Simulation summary

Formula, Case, Method, Remark, Result
β-Si3N4(0001) with 6.0 NH2 and 6.0 NH per nm², "band of the C-H stretch of CH3 bonded to N (one mode per cell) at the reacting site after the step N-Hf(NH2)(NEtMe)2* + NH3 → N-Hf(NH2)2(NEtMe)* + HNEtMe (earlier: Hf(NEtMe)4 binds at N-H and loses NEtMe as HNEtMe, then NH3 replaces the grafted group's NEtMe with NH2, releasing HNEtMe), 1.5 nm² cell", rev-vdW-DF2, not checked against measurements; the product may have lower forms, IR band intensity per simulation cell (electric field along the surface normal) 54 km/mol
amorphous InGaZnO4 slab bearing 6.9 OH per square nanometer of surface, "band of the Ga-O stretch of O bonded to Ga and Ti (mixed with the Ti-O stretch of OH bonded to Ga and Ti; Ti-Cl stretch of Cl bonded to Ti; one mode per cell) at the reacting site after the step O-H* + TiCl4 → O-TiCl3* + HCl, 1.2 nm² cell", rev-vdW-DF2, "not checked against measurements; one small patch, and a learned potential made the glass; the product may have lower forms", IR band intensity per simulation cell (electric field along the surface normal) 4.2 km/mol
low-cristobalite SiO2(101) (single-silanol coverage: 4.9 nm⁻²), "band of the Si-O stretch of OH bonded to Hf and Si (mixed with the torsion of OH bonded to Si; 2 modes per cell) at the reacting site before the step Hf-O-H* + Zr(NMe2)4 → Hf-O-Zr(NMe2)3* + HNMe2 (earlier: HfCl4 binds at O-H and loses Cl as HCl, then H2O replaces the grafted group's Cl with OH, releasing HCl (three times)), 1.6 nm² cell", PBEsol, not checked against measurements, IR band intensity per simulation cell (electric field along the surface normal) 43 km/mol
hydroxylated (-111)-oriented monoclinic HfO2 surface with 2.3 × 10¹⁴ terminal and 2.3 × 10¹⁴ bridging OH per cm², "band of the antisymmetric Hf-O stretch of O bonded to four Hf (mixed with the Hf-O stretch of OH bonded to two Hf; one mode per cell) at the reacting site after the step O-HfCl3* + H2O → O-HfCl2(OH)* + HCl (earlier: HfCl4 binds at O-H and loses Cl as HCl), 1.3 nm² cell", PBEsol, "not checked against measurements; the product may have lower forms; less sure, as it couples to atoms that were held", IR band intensity per simulation cell (electric field along the surface normal) 5.9 km/mol
bare InP(110), "band of the antisymmetric C-H stretch of CH3 bonded to Si (6 modes per cell) at the reacting site after the step SiMe3(NMe2) → SiMe3* + NMe2*, 1.5 nm² cell", rev-vdW-DF2, not checked against measurements; the product may have lower forms, IR band intensity per simulation cell (electric field along the surface normal) 13 km/mol
hydroxylated α-Al2O3(1-102) slab bearing 4.1 terminal and 4.1 bridged OH per square nanometer of surface, "band of the O-H stretch of hydrogen-bonded OH bonded to three Al (the 3rd highest in wavenumber of 3 such; one mode per cell) at the reacting site after the step O-H* + SiMe3(NMe2) → O-SiMe3* + HNMe2, 1.2 nm² cell", r2SCAN+rVV10, not checked against measurements; the product may have lower forms, IR band intensity per simulation cell (electric field along the surface normal) 130 km/mol
bare Al(111) surface, "band of the Al-Si stretch of Si bonded to Al and three C (mixed with the motion of the slab's own bonds; one mode per cell) at the reacting site after the step SiMe3(NMe2) → SiMe3* + NMe2*, 1.1 nm² cell", PBEsol, not checked against measurements; the product may have lower forms, IR band intensity per simulation cell (electric field along the surface normal) 3.4 km/mol
otherwise hydrogen-covered silicon (110) face, "band of the antisymmetric deformation of SiH3 bonded to Si (2 modes per cell) at the reacting site after the step SiH4(g) → SiH3* + H* (at two bonded surface atoms (bare Si and bare Si)), 1.3 nm² cell", r2SCAN+rVV10, not checked against measurements; the product may have lower forms, IR band intensity per simulation cell (electric field along the surface normal) 2.8 km/mol
"Si0.5Ge0.5(100), dimers OH-terminated on Si and H-terminated on Ge, alternating sides along the row", "band of the Si-O stretch of OH bonded to Si (mixed with the bend of OH bonded to Si; motion of the slab's own bonds; the higher in wavenumber of 2 such; 3 modes per cell), 1.2 nm² cell", PBEsol, "not checked against measurements; one random arrangement of the alloy; rough, from few k-points", total in-plane IR intensity per cell (both components added) 280 km/mol
"Ge(100)-(2×1), with one H on each dimer atom", "band of the bend of GeH bonded to three Ge (2 modes per cell) at the reacting site after the step Ge-H* + HfCl4 → Ge-HfCl3* + HCl, 1.3 nm² cell", r2SCAN+rVV10, not checked against measurements; the product may have lower forms, IR band intensity per simulation cell (electric field along the surface normal) 0.8 km/mol
bare Ir(111) surface, "band of the antisymmetric N-C stretch of CH3 bonded to N (mixed with the rock of CH3 bonded to N; the 2nd highest in wavenumber of 3 such; one mode per cell) at the reacting site after the step Ti(NMe2)4 → Ti(NMe2)3* + NMe2*, 1.0 nm² cell", r2SCAN+rVV10, not checked against measurements; the product may have lower forms, IR band intensity per simulation cell (electric field along the surface normal) 0.1 km/mol
bare Ru(0001), "band of the antisymmetric deformation of CH3 bonded to Si (mixed with the antisymmetric deformation of CH3 bonded to Ru and Si; 2 modes per cell) at the reacting site before the step SiMe3* → SiMe2* + Me* (earlier: SiMe3(NMe2) dissociates at its bond to NMe2), 1.0 nm² cell", PBEsol, not checked against measurements, IR band intensity per simulation cell (electric field along the surface normal) 0.0 km/mol
clean Si0.25Ge0.75(001)-2×1, "band of the scissor of BH2 bonded to Si (one mode per cell) at the reacting site after the step BH3(g) → BH2* + H* (at the two atoms of one dimer (bare Si and bare Si)), 2.5 nm² cell", r2SCAN+rVV10, not checked against measurements; the product may have lower forms, IR band intensity per simulation cell (electric field along the surface normal) 12 km/mol
pristine hexagonal La2O3(0001), "band of the Mo-Cl stretch of Cl bonded to Mo (mixed with the La-O stretch of O bonded to La and Mo; one mode per cell) at the reacting site after the step MoO2Cl2 → MoO2Cl* + Cl*, 1.2 nm² cell", PBEsol, not checked against measurements; the product may have lower forms, IR band intensity per simulation cell (electric field along the surface normal) 0.1 km/mol